Simulation summary

Within r2SCAN+rVV10, BCl2 adsorbed on α-cristobalite SiO2(101) with 4.9 single silanols per nm² (coverage 0.61 per nm², intact) (remark: at best metastable, as a reacted form is lower in r2SCAN+rVV10) is found to have a min. d(B–O), adsorbate B to surface O of 1.57 angstrom, an O-H(surf)···Cl hydrogen bond length (shortest, H···Cl) of 2.21 angstrom and a largest Δr(B–Cl) upon adsorption of 0.100 angstrom.
Within r2SCAN+rVV10, Si(100)-(2×1) with one OH and one H on each dimer (OH all on the same side of the row) and adsorbed BF$_{3}$ (0.85 intact molecules per nm²) is found to have a min. d(B–O), adsorbate B to surface O of 1.59 angstrom, an O-H(surf)···F hydrogen bond length (shortest, H···F) of 1.83 angstrom and a largest Δr(B–F) upon adsorption of 0.075 angstrom.
BCl3 adsorbed on hydroxylated α-Al2O3(0001), with 15.3 bridging OH per nm² (coverage 0.73 per nm², intact) was studied in r2SCAN+rVV10 (remark: a bond of the surface opens), where its min. d(B–O), adsorbate B to surface O equals 1.47 angstrom, its O-H(surf)···Cl hydrogen bond length (shortest, H···Cl) equals 2.11 angstrom and its largest Δr(B–Cl) upon adsorption equals 0.149 angstrom.